Computed values

[r2SCAN+rVV10] a-LaOxNy (O:N = 79:21) (remark: a learned potential made the glass): harmonic heat capacity (100 K) = 0.176 J/(g K), harmonic heat capacity (150 K) = 0.239 J/(g K), harmonic heat capacity (200 K) = 0.278 J/(g K), harmonic heat capacity (250 K) = 0.304 J/(g K), harmonic heat capacity (300 K) = 0.320 J/(g K), harmonic heat capacity (400 K) = 0.339 J/(g K)
[r2SCAN+rVV10] a-Ga₂₉S₂₄Sb₁₈Se₂₉ (remark: a learned potential made the glass): harmonic heat capacity (500 K) = 0.334 J/(g K), harmonic heat capacity (600 K) = 0.337 J/(g K)
[r2SCAN+rVV10] amorphous Si64N36 at 2.818 g/cm³ (remark: a learned potential made the glass): harmonic heat capacity (500 K) = 0.899 J/(g K), harmonic heat capacity (600 K) = 0.947 J/(g K)
[r2SCAN+rVV10] a-Sn₀.₅₈Ga₀.₃₅In₀.₀₇O₁.₇₉ (remark: a learned potential made the glass): harmonic heat capacity (500 K) = 0.476 J/(g K), harmonic heat capacity (600 K) = 0.492 J/(g K)
[r2SCAN+rVV10] a-Nb₀.₇₃La₀.₂Si₀.₀₇O₂.₂₆₅ (remark: a learned potential made the glass): harmonic heat capacity (100 K) = 0.196 J/(g K), harmonic heat capacity (150 K) = 0.289 J/(g K), harmonic heat capacity (200 K) = 0.359 J/(g K), harmonic heat capacity (250 K) = 0.412 J/(g K), harmonic heat capacity (300 K) = 0.452 J/(g K), harmonic heat capacity (400 K) = 0.505 J/(g K)
[r2SCAN+rVV10] a-SiAlZrOxNy (Si:Al:Zr = 81:12:7, O:N = 34:66) (remark: a learned potential made the glass): harmonic heat capacity (500 K) = 0.896 J/(g K), harmonic heat capacity (600 K) = 0.957 J/(g K)
[r²SCAN] amorphous Al₁₆Cu₂₃Mo₆₁ alloy (remark: a learned potential made the glass; some cells are partly ordered): harmonic heat capacity (500 K) = 0.313 J/(g K), harmonic heat capacity (600 K) = 0.316 J/(g K)
[r2SCAN+rVV10] a-Ti₀.₈₈Si₀.₁₂O₂ (remark: a learned potential made the glass): harmonic heat capacity (100 K) = 0.241 J/(g K), harmonic heat capacity (150 K) = 0.394 J/(g K), harmonic heat capacity (200 K) = 0.518 J/(g K), harmonic heat capacity (250 K) = 0.612 J/(g K), harmonic heat capacity (300 K) = 0.684 J/(g K), harmonic heat capacity (400 K) = 0.779 J/(g K)
[r2SCAN+rVV10] amorphous C47Si46H7 at 2.418 g/cm³ (remark: a learned potential made the glass; the glass is under strong stress): harmonic heat capacity (500 K) = 1.06 J/(g K), harmonic heat capacity (600 K) = 1.13 J/(g K)
[r2SCAN+rVV10] a-C₀.₅₁Si₀.₄₉ (mass density 2.469 g cm⁻³) (remark: a learned potential made the glass; the glass is under strong stress): harmonic heat capacity (500 K) = 1.03 J/(g K), harmonic heat capacity (600 K) = 1.09 J/(g K)
[r2SCAN+rVV10] a-As₃₄In₆Se₆₀ (remark: a learned potential made the glass): harmonic heat capacity (500 K) = 0.307 J/(g K), harmonic heat capacity (600 K) = 0.309 J/(g K)
[r2SCAN+rVV10] a-Si₀.₇₃La₀.₂₇O₁.₈₆₅ (remark: a learned potential made the glass): harmonic heat capacity (100 K) = 0.217 J/(g K), harmonic heat capacity (150 K) = 0.321 J/(g K), harmonic heat capacity (200 K) = 0.403 J/(g K), harmonic heat capacity (250 K) = 0.471 J/(g K), harmonic heat capacity (300 K) = 0.526 J/(g K), harmonic heat capacity (400 K) = 0.608 J/(g K)
[r2SCAN+rVV10] amorphous Si57Al43 oxide (remark: a learned potential made the glass): harmonic heat capacity (100 K) = 0.259 J/(g K), harmonic heat capacity (150 K) = 0.417 J/(g K), harmonic heat capacity (200 K) = 0.552 J/(g K), harmonic heat capacity (250 K) = 0.665 J/(g K), harmonic heat capacity (300 K) = 0.758 J/(g K), harmonic heat capacity (400 K) = 0.896 J/(g K)
[r²SCAN] amorphous Co74Zr11Al10Si5 (remark: a learned potential made the glass): harmonic heat capacity (100 K) = 0.235 J/(g K), harmonic heat capacity (150 K) = 0.316 J/(g K), harmonic heat capacity (200 K) = 0.359 J/(g K), harmonic heat capacity (250 K) = 0.382 J/(g K), harmonic heat capacity (300 K) = 0.396 J/(g K), harmonic heat capacity (400 K) = 0.411 J/(g K)
[r2SCAN+rVV10] a-As₃₉S₁₉Se₄₂ (remark: a learned potential made the glass): harmonic heat capacity (100 K) = 0.239 J/(g K), harmonic heat capacity (150 K) = 0.290 J/(g K), harmonic heat capacity (200 K) = 0.317 J/(g K), harmonic heat capacity (250 K) = 0.332 J/(g K), harmonic heat capacity (300 K) = 0.341 J/(g K), harmonic heat capacity (400 K) = 0.351 J/(g K)
[r2SCAN+rVV10] a-Ta₀.₄₈W₀.₂₆Ge₀.₁₇Ti₀.₀₉O₂.₅ (remark: a learned potential made the glass; the cells have voids): harmonic heat capacity (100 K) = 0.146 J/(g K), harmonic heat capacity (150 K) = 0.211 J/(g K), harmonic heat capacity (200 K) = 0.262 J/(g K), harmonic heat capacity (250 K) = 0.301 J/(g K), harmonic heat capacity (300 K) = 0.331 J/(g K), harmonic heat capacity (400 K) = 0.371 J/(g K)
[r2SCAN+rVV10] a-Ge₃₀In₁₈Te₅₂ (remark: a learned potential made the glass): harmonic heat capacity (100 K) = 0.184 J/(g K), harmonic heat capacity (150 K) = 0.206 J/(g K), harmonic heat capacity (200 K) = 0.216 J/(g K), harmonic heat capacity (250 K) = 0.220 J/(g K), harmonic heat capacity (300 K) = 0.223 J/(g K), harmonic heat capacity (400 K) = 0.226 J/(g K)
[r2SCAN+rVV10] a-Se₇₃Si₁₆Te₁₁ (remark: a learned potential made the glass): harmonic heat capacity (100 K) = 0.217 J/(g K), harmonic heat capacity (150 K) = 0.258 J/(g K), harmonic heat capacity (200 K) = 0.281 J/(g K), harmonic heat capacity (250 K) = 0.295 J/(g K), harmonic heat capacity (300 K) = 0.303 J/(g K), harmonic heat capacity (400 K) = 0.313 J/(g K)
[r2SCAN+rVV10] a-Ti₀.₈₅Bi₀.₁W₀.₀₅O₂ (remark: a learned potential made the glass): harmonic heat capacity (500 K) = 0.644 J/(g K), harmonic heat capacity (600 K) = 0.668 J/(g K)
[r2SCAN+rVV10] a-Ge₄₁Sb₂₅Se₃₄ (remark: a learned potential made the glass): harmonic heat capacity (100 K) = 0.205 J/(g K), harmonic heat capacity (150 K) = 0.242 J/(g K), harmonic heat capacity (200 K) = 0.260 J/(g K), harmonic heat capacity (250 K) = 0.269 J/(g K), harmonic heat capacity (300 K) = 0.274 J/(g K), harmonic heat capacity (400 K) = 0.279 J/(g K)
[r²SCAN] amorphous Ni80Al20 (remark: a learned potential made the glass; some cells are partly ordered): harmonic heat capacity (100 K) = 0.245 J/(g K), harmonic heat capacity (150 K) = 0.337 J/(g K), harmonic heat capacity (200 K) = 0.387 J/(g K), harmonic heat capacity (250 K) = 0.415 J/(g K), harmonic heat capacity (300 K) = 0.432 J/(g K), harmonic heat capacity (400 K) = 0.450 J/(g K)
[r2SCAN+rVV10] a-Y₀.₃₉Hf₀.₃₁Al₀.₃O₁.₆₅₅ (remark: a learned potential made the glass): harmonic heat capacity (500 K) = 0.471 J/(g K), harmonic heat capacity (600 K) = 0.488 J/(g K)
[r2SCAN+rVV10] a-Al₀.₅₆Hf₀.₄₄O₁.₇₂ (remark: a learned potential made the glass): harmonic heat capacity (500 K) = 0.481 J/(g K), harmonic heat capacity (600 K) = 0.503 J/(g K)
[r2SCAN+rVV10] a-In₁₂Si₂₀Te₆₈ (remark: a learned potential made the glass): harmonic heat capacity (500 K) = 0.230 J/(g K), harmonic heat capacity (600 K) = 0.231 J/(g K)